{"compound": "amorphous Si63Al27B10 oxide", "method": "r²SCAN+rVV10", "remark": "a learned potential made the glass", "harmonic specific heat at 100 K [J g⁻¹ K⁻¹]": 0.266, "harmonic specific heat at 150 K [J g⁻¹ K⁻¹]": 0.423, "harmonic specific heat at 200 K [J g⁻¹ K⁻¹]": 0.556, "harmonic specific heat at 250 K [J g⁻¹ K⁻¹]": 0.668, "harmonic specific heat at 300 K [J g⁻¹ K⁻¹]": 0.761, "harmonic specific heat at 400 K [J g⁻¹ K⁻¹]": 0.903}